First-principles data

non-crystalline InGaZnO₄, Ga atom (bonded to 4 O at 1.82 to 1.92 Å), defect-free, quenched sample 3 by LAK on r²SCAN geometries (remark: such values missed their lab check; a learned potential made the glass) → ⁷¹Ga QCC (C_Q) 24.9 MHz